Simulation summary

r²SCAN gives MgHgS2 (R3m) (+3% (0001) biaxial strain, out-of-plane dimension fixed) (remark: without LO-TO splitting) a highest phonon wavenumber at q = 0 (without LO–TO splitting) of 309 1/cm.

GGA-PBE predicts that D022 titanium trialuminide (I4/mmm) (remark: without LO-TO splitting) has a highest phonon wavenumber at q = 0 (without LO–TO splitting) of 342 1/cm.

Stillinger-Weber (force field) gives Zn3SSeTe (P3m1) (remark: without LO-TO splitting) a highest phonon wavenumber at q = 0 (without LO–TO splitting) of 422 1/cm.

PET-OMat-S (machine-learned potential) predicts that TlLuTe2 (R-3m) (keeping the TlSbTe2 lattice) (remark: without LO-TO splitting) has a highest phonon wavenumber at q = 0 (without LO–TO splitting) of 126 1/cm.

rVV10 gives SnGeSeTe (R3m) (remark: without LO-TO splitting) a highest phonon wavenumber at q = 0 (without LO–TO splitting) of 163 1/cm.

r²SCAN gives D022 tantalum trialuminide (I4/mmm) (remark: without LO-TO splitting) a highest phonon wavenumber at q = 0 (without LO–TO splitting) of 367 1/cm.

rev-vdW-DF2 gives TlAl2CSb (P4mm) (remark: without LO-TO splitting) a highest phonon wavenumber at q = 0 (without LO–TO splitting) of 635 1/cm.

GGA-PBEsol gives BAl2AsSb2 (Cm) (remark: without LO-TO splitting) a highest phonon wavenumber at q = 0 (without LO–TO splitting) of 583 1/cm.